First-principles data

[r2SCAN] Ba4ZnCd (Cmmm), -4.5% biaxial strain in the (001) plane: lowest zone-center optical phonon frequency (negative if imaginary) = 25.39 1/cm
[PBEsol] BiY2O2 (I4/mmm), +2.4% (100) biaxial strain: lowest zone-center optical phonon frequency (negative if imaginary) = 53.71 1/cm
[PBEsol] HfZrGe2O8 (I-4m2), -0.8% biaxial strain in the (100) plane: lowest zone-center optical phonon frequency (negative if imaginary) = 89.59 1/cm, orientation-averaged phonon thermal conductivity at 300 K = 11.94 W/(m·K), lattice thermal conductivity perpendicular to the c axis at 300 K = 11.31 W/(m·K), lattice thermal conductivity in the c direction at 300 K = 13.20 W/(m·K), Tr(κL)/3 at 300 K with zero isotopic mass variance = 12.04 W/(m·K)
[r2SCAN] PtRu (P4/mmm), in the FePt lattice: lowest zone-center optical phonon frequency (negative if imaginary) = 179.1 1/cm
[r2SCAN] HgCd2STe2 (Imm2): lowest zone-center optical phonon frequency (negative if imaginary) = 18.14 1/cm, orientation-averaged phonon thermal conductivity at 300 K = 0.869 W/(m·K), Tr(κL)/3 at 300 K with zero isotopic mass variance = 0.872 W/(m·K)
[non-SCC DFTB (tight binding)] silicon dioxide (C2): lowest zone-center optical phonon frequency (negative if imaginary) = 43.12 1/cm
[PET-OMAD-S (machine-learned potential)] Pt6SiGe3 (C2/m), uniaxial [100] strain of -0.8%: lowest zone-center optical phonon frequency (negative if imaginary) = 49.11 1/cm
[EAM (force field)] omega-phase titanium: lowest zone-center optical phonon frequency (negative if imaginary) = -91.59 1/cm
[SevenNet-l3i5 (machine-learned potential)] Ba4SbTe2Br (I4/mmm): lowest zone-center optical phonon frequency (negative if imaginary) = -33.38 1/cm
[PBEsol] Sn2AgCuSc2S6 (Cm): lowest zone-center optical phonon frequency (negative if imaginary) = 28.75 1/cm
[PBEsol] WVSi2C4 (P3m1), in the NbWSi2C4 lattice: lowest zone-center optical phonon frequency (negative if imaginary) = 91.67 1/cm
[PBEsol+U] NiSrF6 (R-3), in the CaNiF6 lattice: lowest zone-center optical phonon frequency (negative if imaginary) = 105.0 1/cm, mean electronic dielectric constant ε∞ = 2.942, long-wavelength index of refraction (isotropic average) = 1.715
[r2SCAN] Mn3Nb2Ti (P4/mmm), uniaxial [100] strain of -0.5%: lowest zone-center optical phonon frequency (negative if imaginary) = 102.7 1/cm
[HSE06] Al3In2N5 (I-4m2): lowest zone-center optical phonon frequency (negative if imaginary) = 94.11 1/cm
[r2SCAN] VAg3Te4 (P-43m), +2% biaxial strain in (110), no Poisson relaxation: lowest zone-center optical phonon frequency (negative if imaginary) = 35.42 1/cm
[PBEsol] GeSi2 (P-3m1): lowest zone-center optical phonon frequency (negative if imaginary) = 73.74 1/cm, orientation-averaged phonon thermal conductivity at 300 K = 64.58 W/(m·K), lattice thermal conductivity perpendicular to the c axis at 300 K = 70.61 W/(m·K), lattice thermal conductivity in the c direction at 300 K = 52.52 W/(m·K), Tr(κL)/3 at 300 K with zero isotopic mass variance = 73.50 W/(m·K)